Computed values

According to HSE06 with spin-orbit coupling where it matters, at 300 K, Ga3O7P in R3m has an electron density-of-states effective mass (HSE06) of 0.36 mₑ. According to HSE06 with spin-orbit coupling where it matters, at 300 K, InGa2N3 in Cmc21 has an electron density-of-states effective mass (HSE06) of 0.17 mₑ. At the HSE06 with spin-orbit coupling where it matters, at 300 K level, SnBeAsP in Cc shows an electron density-of-states effective mass (HSE06) of 0.78 mₑ. According to HSE06 with spin-orbit coupling where it matters, at 300 K, beta-gallium sesquioxide has an electron density-of-states effective mass (HSE06) of 0.27 mₑ. According to HSE06 with spin-orbit coupling where it matters, at 300 K, ordered Ga0.5Al0.5P in P-4m2 has an electron density-of-states effective mass (HSE06) of 1.02 mₑ. According to HSE06 with spin-orbit coupling where it matters, at 300 K, zinc orthosilicate phase IV has an electron density-of-states effective mass (HSE06) of 0.38 mₑ. According to HSE06 with spin-orbit coupling where it matters, at 300 K, Sn2Mg3O7 in Cmc2_1 has an electron density-of-states effective mass (HSE06) of 0.32 mₑ. At the HSE06 with spin-orbit coupling where it matters, at 300 K level, Ga2MgGeO6 in P2_1/c (carriers: electrons) shows an electron density-of-states effective mass (HSE06) of 0.32 mₑ.